Relaxed structures from a DFT study of Rh on Al's site in InAlP2 (P-4m2)

They can include metastable forms and reference structures, such as a clean host or a free molecule. Learned potentials proposed many of the starting structures, and made any amorphous part.

A periodic cell (Al11In12P24Rh, charge +1, net moment 1 μB), relaxed in DD-RSH-CAM:
48
Lattice="-4.0164 -8.0328 -5.6938 4.0164 -8.0328 5.6938 -8.0328 4.0164 5.6938" pbc="T T T"
Al -6.1 -6.01 -2.809
P -2.03 -7.9 -1.667
P -2.016 -4.124 -1.674
P -2.005 -12.014 -1.553
P -6.042 -8.037 -1.57
P -6.048 -3.985 -1.55
In -4.023 -12.029 -0.009
In -8.029 -8.028 0.014
In -4.029 -7.998 -0.036
In -8.041 -3.985 0.036
In -4.019 -4.047 -0.036
P -4.012 -10.009 1.523
P -0.031 -10.013 1.519
P -4.016 -6.023 1.542
P 0.002 -6.018 1.545
P -3.981 -2.024 1.504
P -0.018 -2.015 1.513
P -8.015 -6.009 1.554
P -0.03 -14.039 1.656
P -8.009 -1.984 1.67
Rh -10.045 -1.999 2.727
Al -6.011 -10.018 2.847
Al -2.025 -10.017 2.84
Al -10.045 -6.002 2.781
Al -2.013 -6.022 2.842
Al -2.005 -2.015 2.837
Al -6.012 -6.022 2.857
Al -5.939 -2.004 2.87
P -2.021 -8.028 4.146
P 2.013 -8.042 4.14
P -6.01 -4.013 4.138
P -2.009 -4.015 4.128
P -6.007 0.014 4.133
P -6.013 -12.019 4.155
P -6.016 -8.027 4.16
In -8.042 -3.973 5.642
In -8.035 -0.025 5.644
In -8.022 -12.028 5.698
In -8.026 -8.025 5.699
In -4.019 -8.017 5.719
In -0.004 -8.022 5.686
In -4.003 -3.996 5.697
P -0.023 -6.006 7.228
P -4.005 -6.005 7.25
P -4.01 -1.997 7.26
Al -6.034 -6.02 8.473
Al -6.022 -1.997 8.531
Al -2.005 -6 8.556

A periodic cell (Al11In12P24Rh), relaxed in DD-RSH-CAM:
48
Lattice="-4.0164 -8.0328 -5.6938 4.0164 -8.0328 5.6938 -8.0328 4.0164 5.6938" pbc="T T T"
In -4.04 -7.989 -5.642
Al -6.181 -6.018 -2.811
P -2.016 -7.852 -1.704
P -2.019 -4.197 -1.705
P -6.054 -8.048 -1.561
P -2.007 -12.018 -1.548
P -6.073 -3.996 -1.541
In -3.995 -7.992 -0.075
In -3.997 -4.076 -0.072
In -4.023 -12.036 0.003
In -8.018 -8.036 0.046
In -0.02 -12.08 0.051
In -8.026 -3.964 0.093
P -4.022 -10 1.518
P -0.042 -10.007 1.515
P -4.014 -6.037 1.548
P 0 -6.029 1.543
P -3.921 -2.048 1.488
P 0.014 -2.042 1.504
P -7.992 -6.021 1.585
P -0.143 -14.047 1.706
P -7.906 -1.997 1.741
Rh -10.049 -2.008 2.569
Al 1.97 -10.08 2.81
Al -2.034 -10.031 2.839
Al -10.031 -5.981 2.805
Al -2.01 -6.032 2.847
Al 2 -6.024 2.848
Al -1.966 -2.021 2.83
Al -6.006 -10.026 2.877
Al -5.992 -6.042 2.892
Al -5.854 -2.02 2.865
P 2.002 -8.057 4.144
P -2.006 -4.019 4.135
P -6.02 -12.016 4.207
P -6.012 -8.048 4.212
P -2.031 -8.041 4.152
P -5.979 -4.022 4.159
P -5.982 -0.007 4.154
In -8.061 -3.976 5.613
In -8.06 -0.047 5.613
In -0.011 -8.031 5.694
In -3.99 -4.021 5.727
In -3.997 -8.063 5.777
P -0.097 -6.014 7.241
P -4.028 -6.02 7.284
P -4.005 -2.013 7.285
Al -2.042 -6.005 8.601

A periodic cell (Al11In12P24Rh, charge -1, net moment 1 μB), relaxed in DD-RSH-CAM with forces of up to 0.11 eV/Å left:
48
Lattice="-4.0164 -8.0328 -5.6938 4.0164 -8.0328 5.6938 -8.0328 4.0164 5.6938" pbc="T T T"
In -4.043 -7.98 -5.605
Al -6.181 -6.024 -2.819
P -2.009 -7.953 -1.736
P -2.019 -4.11 -1.734
P -6.041 -8.05 -1.552
P -2 -12.065 -1.539
P -6.074 -4.011 -1.531
In -3.948 -8.032 -0.096
In -3.963 -4.052 -0.098
In -0.073 -4.034 -0.099
In -4.018 -12.041 0.007
In -8.016 -8.042 0.04
In -0.02 -12.093 0.081
In -8.016 -3.961 0.118
P -4.03 -10.012 1.541
P -0.026 -10.01 1.536
P -4.01 -6.045 1.512
P -0.005 -6.034 1.503
P -3.913 -2.048 1.502
P 0.032 -2.049 1.52
P -7.999 -6.039 1.59
P -0.156 -14.049 1.705
P -7.892 -2.007 1.739
Rh -10.051 -2.012 2.577
Al -2.026 -10.044 2.848
Al -2.007 -6.04 2.819
Al 1.987 -6.031 2.839
Al -1.951 -2.02 2.834
Al -6.012 -10.04 2.899
Al 1.97 -10.04 2.863
Al -5.983 -6.053 2.879
Al -10.03 -6.036 2.855
Al -5.855 -2.024 2.864
P -2.042 -8.036 4.148
P -2.001 -4.032 4.128
P -6.024 -12.029 4.232
P -6.011 -8.049 4.221
P 2.011 -8.022 4.157
P -5.988 -4.034 4.159
P -5.997 -0.012 4.165
In -8.1 -4.018 5.596
In -0.015 -8.038 5.69
In -3.99 -4.033 5.721
In -3.995 -8.086 5.804
P -0.113 -6.022 7.243
P -4.04 -6.02 7.289
P -4.006 -2.023 7.283
Al -2.055 -6.008 8.611

A periodic cell (Al11In12P24Rh, charge -2, net moment 2 μB), relaxed in DD-RSH-CAM:
48
Lattice="-4.0164 -8.0328 -5.6938 4.0164 -8.0328 5.6938 -8.0328 4.0164 5.6938" pbc="T T T"
Al -6.106 -6.027 -2.868
Al -1.999 -9.991 -2.804
P -2.019 -12.04 -1.568
P -2.002 -7.944 -1.64
P -2.006 -4.101 -1.644
P -6.035 -4.027 -1.559
P -6.029 -8.029 -1.541
In -3.946 -8.03 -0.054
In -0.061 -8.044 -0.052
In -3.954 -4.018 -0.063
In -0.065 -3.996 -0.056
In -0.043 -16.012 0.049
In -4.015 -12.05 0.008
In -0.04 -12.096 0.045
In -8.024 -8.02 0.027
In -7.991 -3.965 0.062
P -0.014 -10.036 1.542
P -4.008 -6.024 1.538
P -0.001 -6.018 1.518
P -3.941 -2.019 1.539
P 0.035 -2.008 1.546
P -0.129 -14.054 1.601
P -4.036 -10.03 1.552
P -8.01 -6.02 1.585
P -7.909 -2.007 1.621
Rh -10.047 -2.009 2.613
Al -2.015 -10.054 2.84
Al -1.996 -6.023 2.827
Al 1.982 -6.023 2.843
Al -5.932 -2.007 2.83
Al -1.959 -1.994 2.842
Al 1.971 -10.086 2.89
Al -6.023 -10.044 2.888
Al -5.995 -6.037 2.872
P -2.014 -8.03 4.124
P 1.995 -8.036 4.124
P -2.008 -4.013 4.138
P -6.028 -12.037 4.203
P -6.021 -8.043 4.193
P -6.006 -4.016 4.152
P -6.01 -0.003 4.16
In -0.006 -8.032 5.692
In -4.013 -4.03 5.715
In -3.984 -8.083 5.754
P -4.049 -6.028 7.274
P -0.093 -6.024 7.256
P -4.015 -2.011 7.269
Al -2.059 -6.011 8.588

A periodic cell (Al11In12P24Rh, charge -3, net moment 1 μB), relaxed in DD-RSH-CAM:
48
Lattice="-4.0164 -8.0328 -5.6938 4.0164 -8.0328 5.6938 -8.0328 4.0164 5.6938" pbc="T T T"
Al -6.052 -6.003 -2.933
Al -2.005 -10.047 -2.801
P -2.004 -8.015 -1.691
P -2.024 -4.012 -1.699
P -2.016 -12.079 -1.575
P -6.023 -8.003 -1.576
P -6.047 -4.022 -1.584
In -0.088 -8.062 -0.092
In -3.928 -8.041 -0.101
In -3.95 -3.975 -0.109
In -0.103 -3.953 -0.104
In -4.017 -12.032 -0.008
In -8.026 -8.005 -0.015
In -0.041 -15.955 0.088
In -0.04 -12.105 0.069
In -7.991 -3.923 0.073
P -0.007 -10.021 1.544
P -4.014 -6.011 1.482
P -0.018 -6.003 1.456
P -3.962 -2 1.537
P 0.035 -1.993 1.534
P -4.051 -10.018 1.554
P -8.023 -6.015 1.559
P 0.007 -14.023 1.664
P -8.045 -2.003 1.667
Al -2.016 -10.042 2.83
Al -6 -6.03 2.838
Al -2.006 -6.017 2.778
Al 1.965 -6.014 2.799
Rh -10.042 -2 2.829
Al -6 -1.992 2.77
Al -1.962 -1.977 2.823
Al -6.033 -10.038 2.894
Al 1.969 -10.004 2.903
P -2.036 -8.007 4.102
P 1.999 -7.97 4.133
P -6.024 -4.002 4.115
P -2.011 -4.009 4.111
P -6.031 0.004 4.133
P -6.039 -12.031 4.208
P -6.027 -8.024 4.183
In -0.023 -8.021 5.674
In -4.026 -4.024 5.681
In -3.997 -8.107 5.775
P -0.092 -6.008 7.238
P -4.015 -1.998 7.238
P -4.061 -6.012 7.254
Al -2.068 -5.993 8.574

A periodic cell (Al11In12P24Rh, charge +4), relaxed in DD-RSH-CAM:
48
Lattice="-4.0164 -8.0328 -5.6938 4.0164 -8.0328 5.6938 -8.0328 4.0164 5.6938" pbc="T T T"
Al -6.02 -6.025 -2.775
Rh -2.017 -6.024 -2.817
P -2.028 -7.956 -1.656
P -2.019 -4.085 -1.652
P -2.008 -12.047 -1.539
P -6.029 -8.052 -1.547
P -6.01 -3.987 -1.526
In -4.047 -8.011 -0.001
In -8.06 -4.053 -0.042
In -4.029 -4.053 0.019
P -3.983 -10.036 1.541
P -4.037 -2.016 1.549
P -0.011 -10.041 1.551
P -8.042 -6.015 1.563
P -4.018 -6.038 1.579
P -0.011 -6.028 1.582
P -0.043 -2.009 1.56
P 0.114 -14.045 1.678
P -8.173 -1.998 1.69
Al -6.003 -10.02 2.816
Al -2.004 -10.03 2.847
Al -10.066 -6.056 2.797
Al -6.029 -6.03 2.843
Al -2.02 -6.031 2.865
Al 2.007 -6.027 2.855
Al -6.01 -2.013 2.902
Al -2.039 -2.027 2.854
P -6.012 -12.025 4.105
P -6.029 -8.037 4.121
P -6.048 -4.033 4.134
P -6.034 0.022 4.118
P -1.998 -8.052 4.174
P 2.016 -8.04 4.157
P -2.013 -4.025 4.155
In -4.04 -7.98 5.639
In -8.013 -8.003 5.657
In 0.014 -8.026 5.695
In -8.031 -3.986 5.684
In -4.023 -4.002 5.662
In -0.003 -4.01 5.677
In -8.021 -0.024 5.681
In -4.031 -0.019 5.672
P 0.069 -6.012 7.249
P -3.983 -6.03 7.27
P -4.019 -2.012 7.265
Al -6.02 -5.995 8.49
Al -1.948 -6.008 8.529
In -3.982 -4.047 11.35

A periodic cell (Al11In12P24Rh, charge -4), relaxed in DD-RSH-CAM:
48
Lattice="-4.0164 -8.0328 -5.6938 4.0164 -8.0328 5.6938 -8.0328 4.0164 5.6938" pbc="T T T"
Al -5.972 -6.023 -2.948
Al -2.005 -9.98 -2.762
P -1.976 -7.934 -1.659
P -1.991 -4.096 -1.654
P -2.032 -12.061 -1.595
P -5.982 -4.055 -1.585
P -5.99 -7.999 -1.537
In -3.877 -8.049 -0.059
In -3.901 -3.973 -0.068
In -4.008 -12.049 0.008
In -0.112 -8.088 -0.024
In -8.025 -8 -0.007
In -7.961 -3.918 0.039
In -0.108 -3.926 -0.044
In -0.057 -15.953 0.067
In -0.058 -12.158 0.057
P -4.015 -6.015 1.521
P -0.016 -5.999 1.487
P 0.09 -14.052 1.649
P 0.023 -10.089 1.56
P -4.039 -10.046 1.585
P -8.032 -5.999 1.564
P -3.985 -1.995 1.588
P 0.041 -1.952 1.574
P -8.108 -2.034 1.66
Al -1.983 -10.079 2.837
Al -1.998 -6.029 2.799
Al 1.963 -6.023 2.816
Rh -10.036 -2 2.832
Al -6.059 -2 2.776
Al -6.028 -10.064 2.903
Al 1.984 -10.092 2.933
Al -6.014 -6.033 2.854
Al -1.963 -1.966 2.852
P -2.008 -8.031 4.095
P 1.984 -8.011 4.105
P -6.057 -4.007 4.14
P -2.013 -4.014 4.133
P -6.039 -12.062 4.201
P -6.035 -8.041 4.176
P -6.048 -0.008 4.156
In -0.008 -8.043 5.687
In -4.044 -4.049 5.692
In -3.991 -8.164 5.754
P -4.056 -6.06 7.249
P -4.014 -2.01 7.243
P -0.057 -6.028 7.256
Al -2.058 -6.021 8.567

A periodic cell (Al11In12P24Rh, charge +3, net moment 1 μB), relaxed in DD-RSH-CAM:
48
Lattice="-4.0164 -8.0328 -5.6938 4.0164 -8.0328 5.6938 -8.0328 4.0164 5.6938" pbc="T T T"
Al -6.025 -6.013 -2.783
Rh -2.021 -6.018 -2.832
P -2.032 -7.946 -1.656
P -2.018 -4.084 -1.656
P -6.028 -8.046 -1.565
P -2.007 -12.035 -1.545
P -6.017 -3.98 -1.54
In -4.05 -8.005 -0.004
In -8.056 -4.035 -0.028
In -4.033 -4.044 0.012
P -3.994 -10.028 1.528
P -0.017 -10.033 1.542
P -4.045 -2.014 1.534
P -0.044 -2.003 1.543
P -8.033 -6.015 1.555
P -4.012 -6.028 1.56
P -0.005 -6.022 1.568
P 0.105 -14.039 1.654
P -8.16 -1.995 1.665
Al -6.004 -10.021 2.817
Al -2.016 -10.018 2.843
Al -10.062 -6.043 2.784
Al -6.019 -6.022 2.84
Al -2.044 -2.023 2.844
Al -2.017 -6.028 2.858
Al -6.014 -2.01 2.897
P -6.01 -12.028 4.11
P -6.025 -8.03 4.12
P -6.042 -4.026 4.134
P -2.009 -4.019 4.136
P -6.031 0.019 4.121
P -2.004 -8.04 4.163
P 2.015 -8.037 4.155
In -8.01 -7.996 5.66
In -4.038 -7.986 5.656
In 0.006 -8.022 5.698
In -8.03 -3.981 5.679
In -4.013 -4 5.664
In -0.006 -4.005 5.681
In -8.02 -0.021 5.68
In -4.021 -0.008 5.674
P 0.06 -6.007 7.238
P -3.981 -6.018 7.258
P -4.018 -2.006 7.256
Al -6.018 -5.992 8.477
Al -1.952 -6.011 8.529
Al -6.023 -2.006 8.54
In -3.98 -4.037 11.354

A periodic cell (Al11In12P24Rh, net moment 2 μB), relaxed in DD-RSH-CAM:
48
Lattice="-4.0164 -8.0328 -5.6938 4.0164 -8.0328 5.6938 -8.0328 4.0164 5.6938" pbc="T T T"
In -4.009 -7.997 -5.643
Al -6.078 -6.018 -2.817
Rh -2.012 -6.023 -2.842
P -2.021 -8.044 -1.683
P -2.027 -3.999 -1.677
P -6.035 -8.048 -1.564
P -1.998 -12.071 -1.534
P -6.054 -4.001 -1.539
In -3.995 -8.031 -0.055
In 0.01 -12.065 0.043
In -4.021 -12.043 0.002
In -8.024 -8.041 0.01
In -4 -4.029 -0.049
In -8.036 -3.989 0.065
P -4.022 -10.021 1.54
P -0.021 -10.014 1.536
P -4.009 -6.035 1.52
P -0.007 -6.03 1.517
P -3.992 -2.025 1.521
P -0.002 -2.031 1.526
P -8.011 -6.037 1.562
P -0.011 -14.042 1.672
P -8.03 -2.005 1.674
Al -2.022 -10.033 2.848
Al -10.038 -6.083 2.815
Al -2.01 -6.034 2.831
Al -1.998 -2.019 2.831
Al -6.018 -10.035 2.868
Al -6 -6.039 2.855
Al -5.968 -2.013 2.86
P -6.007 -4.025 4.139
P -2.003 -4.024 4.125
P -6.015 -0.001 4.145
P -6.02 -12.035 4.181
P -6.012 -8.037 4.175
P -2.032 -8.034 4.15
P 2.018 -8.003 4.163
In -8.064 -4.011 5.627
In -8.071 -0.009 5.63
In -0.01 -8.027 5.692
In -3.998 -4.017 5.695
In -4.017 -8.048 5.758
P -0.026 -6.017 7.246
P -4.011 -6.007 7.264
P -4.01 -2.013 7.257
Al -6.037 -5.962 8.516
Al -6.033 -2.007 8.525
Al -2.012 -6.011 8.571

A periodic cell (Al11In12P24Rh, charge -2), relaxed in DD-RSH-CAM:
48
Lattice="-4.0164 -8.0328 -5.6938 4.0164 -8.0328 5.6938 -8.0328 4.0164 5.6938" pbc="T T T"
In -4.027 -7.923 -5.563
P -4.049 -5.989 -3.94
Al -6.112 -5.995 -2.875
Rh -2.009 -6.013 -2.82
P -2.011 -8.084 -1.781
P -2.033 -3.944 -1.773
P -6.032 -8.027 -1.59
P -6.087 -3.995 -1.552
P -1.985 -12.105 -1.534
In -3.932 -8.034 -0.142
In -3.959 -4.004 -0.141
In -4.016 -12.028 -0.007
In -8.009 -8.028 -0.004
In -0.001 -12.101 0.113
In -8.016 -3.924 0.129
P -0.013 -6.018 1.446
P -4.04 -9.995 1.53
P -0.025 -9.978 1.526
P -3.998 -6.026 1.462
P -3.938 -2.021 1.496
P 0.034 -2.04 1.504
P -7.995 -6.04 1.563
P -8.005 -1.999 1.759
Al -2.029 -10.025 2.835
Al -10.026 -6.12 2.843
Al -5.973 -6.048 2.844
Al -2.003 -6.029 2.781
Al 1.978 -6.016 2.804
Al -5.928 -2.004 2.8
Al -1.955 -2 2.805
Al -6.019 -10.028 2.892
Al 1.97 -9.92 2.86
P -2.055 -8.012 4.133
P -5.989 -4.017 4.117
P -1.995 -4.017 4.099
P -6.003 0 4.137
P -6.03 -12.012 4.229
P -6.007 -8.032 4.21
P 2.023 -7.946 4.172
In -8.115 -4.026 5.545
In -8.13 0.023 5.544
In -0.024 -8.011 5.677
In -3.992 -4.022 5.682
In -4.002 -8.098 5.827
P -0.099 -5.999 7.242
P -4.005 -2.009 7.248
P -4.04 -5.989 7.269
Al -2.056 -5.983 8.599

A periodic cell (Al11In12P24Rh, charge -1, net moment 3 μB), relaxed in DD-RSH-CAM with forces of up to 0.10 eV/Å left:
48
Lattice="-4.0164 -8.0328 -5.6938 4.0164 -8.0328 5.6938 -8.0328 4.0164 5.6938" pbc="T T T"
Al -6.018 -6.034 -2.871
Al -2.006 -10.038 -2.824
Rh -2.008 -6.032 -2.842
P -2.015 -12.063 -1.559
P -2.009 -8.035 -1.565
P -6.013 -4.036 -1.56
P -2.01 -4.022 -1.57
P -6.02 -8.034 -1.547
In -0.013 -16.042 0.018
In -4.014 -12.053 0.006
In -0.014 -12.079 0.013
In -0.029 -8.058 -0.009
In -8.032 -8.032 0.003
In -3.987 -8.049 -0.006
In -8.008 -3.994 0.015
In -3.988 -4.009 -0.011
In -0.033 -3.998 -0.009
P -4.021 -6.029 1.546
P -0.001 -6.028 1.534
P 0.004 -14.059 1.567
P 0.004 -10.058 1.557
P -4.023 -10.049 1.569
P -8.034 -6.025 1.555
P -8.035 -2.016 1.573
P -4.004 -2.013 1.565
P 0.01 -2.001 1.56
Al -2.006 -6.029 2.832
Al 1.997 -6.032 2.837
Al -6.028 -2.011 2.833
Al -6.026 -10.053 2.871
Al -2 -10.057 2.852
Al 2.005 -10.053 2.869
Al -6.025 -6.031 2.853
Al -1.993 -2.006 2.853
P -2.006 -8.035 4.128
P 2.002 -8.03 4.138
P -6.031 -4.019 4.143
P -2.009 -4.023 4.14
P -6.034 -0.007 4.149
P -6.024 -12.062 4.162
P -6.024 -8.038 4.152
In -4.002 -8.07 5.71
In -0.002 -8.043 5.696
In -4.021 -4.029 5.697
P -4.024 -6.038 7.247
P -0.02 -6.031 7.248
P -4.014 -2.014 7.25
Al -2.022 -6.03 8.553

A periodic cell (Al11In12P24Rh, charge -1, net moment 3 μB), relaxed in HSE06:
48
Lattice="-4.0164 -8.0328 -5.6938 4.0164 -8.0328 5.6938 -8.0328 4.0164 5.6938" pbc="T T T"
In -4.024 -8.01 -5.672
Al -6.005 -6.031 -2.862
Al -2.009 -10.027 -2.832
Rh -2.004 -6.032 -2.84
P -2.01 -12.05 -1.556
P -2.009 -8.026 -1.565
P -6.023 -4.029 -1.55
P -2.007 -4.034 -1.566
P -6.024 -8.038 -1.544
In -0.008 -12.084 0.019
In -8.032 -8.031 0.006
In -3.99 -8.042 -0.011
In -0.027 -8.047 -0.013
In -8.02 -4 0.02
In -3.99 -4.013 -0.014
In -0.026 -4.004 -0.012
P 0 -10.053 1.546
P -4.009 -6.028 1.543
P -0.001 -6.025 1.536
P 0.017 -14.062 1.573
P -4.023 -10.05 1.554
P -8.028 -6.028 1.559
P -8.047 -2.018 1.568
P -4.019 -2.009 1.555
P 0.002 -2.004 1.555
Al -2.005 -10.057 2.846
Al -2.002 -6.033 2.843
Al 1.995 -6.03 2.847
Al -6.041 -2.013 2.834
Al -2.005 -2.006 2.846
Al 2.001 -10.067 2.861
Al -6.028 -10.05 2.859
Al -6.014 -6.037 2.851
P -2.011 -8.043 4.141
P 2.009 -8.042 4.135
P -6.028 -4.024 4.144
P -2.009 -4.021 4.143
P -6.026 -0.007 4.15
P -6.027 -12.053 4.16
P -6.025 -8.043 4.157
In -4.012 -8.064 5.718
In 0.002 -8.037 5.693
In -4.022 -4.027 5.695
In 0.003 -4.028 5.698
P -4.019 -6.028 7.249
P -4.023 -2.015 7.247
P -0.007 -6.032 7.253
Al -2.014 -6.027 8.554
